DFT results

A 2D slab of Ni5SiSe2 (I4/mmm) (3 layers) was studied in r2SCAN+D3(BJ), where its mean NN distance equals 2.345 Å, its vertical distance between the top and bottom atoms equals 24.03 Å and its avg. interlayer spacing equals 8.840 Å.
Within HSE06 hybrid DFT, the (11-20) KLuO2 surface (R-3m) (10.1 Å film) is found to have a theoretical electronic band gap of 3.4 eV.
Within MS-B86bl, Ag substituting for Si in hexagonal diamond Si (P63/mmc) (1 in 48) (remark: doubtful: the moment doesn't fit the electron count, so bands are partly filled on this k-mesh) is found to have a total spin magnetic moment of the cell of 1.5 Bohr magnetons and a largest single-site spin moment (m_max) of 0.157 Bohr magnetons.
Within r2SCAN+SOC, WSb2S (C2/m) (remark: doubtful: it includes the strain energy of another functional's geometry) is found to have a formation energy of -0.3 eV/atom.
palladium monosulfide (PdS) (P4_2/mmc) was studied in GGA-PBEsol, where its theoretical ε(lowest unoccupied) − ε(highest occupied) equals 0.000 eV.
InSbS2 (R-3m) was studied in r2SCAN meta-GGA, where its electronic density of states near the Fermi level (within about 0.4 eV) equals 0.163 states/eV per atom.
Sn2ZnO3 (Pmn2_1) was studied in vdW-DF-C09, where its theoretical largest gap near EF equals 1.013 eV and its theoretical ε(lowest unoccupied) − ε(highest occupied) equals 1.013 eV.
As_S (next to 4 Cd) in Cd3ZnS2Te2 (Pm) (1 in 8) was studied in HSE06 hybrid DFT (remark: doubtful: it includes the strain energy of another functional's geometry), where its energy of substitution equals 2.3 eV.
TaAg (Pm-3m) was studied in WC, where its atomic volume equals 17 Å³/atom.
Within GGA-PBEsol, the (100) AgCu2Al surface (Pmmn) (4.3 Å film) is found to have an electronic density of states near the Fermi level (within about 0.2 eV) of 0.463 states/eV per atom.
The (110) surface of Sc5ZrAu4 (P4/mmm) (4.7 Å film) was studied in HISS, where its workfunction equals 3.6 eV.
Within DD-r2SCANH, Se_Si in magnesium metasilicate post-perovskite (25% Se) is found to have a theoretical largest gap near EF of 4.441 eV and a theoretical ε(lowest unoccupied) − ε(highest occupied) of 4.441 eV. In experiments on undoped MgSiO3 (enstatite, Pbca), the band gap is 8.8 eV (300 K, normal-incidence specular reflectance).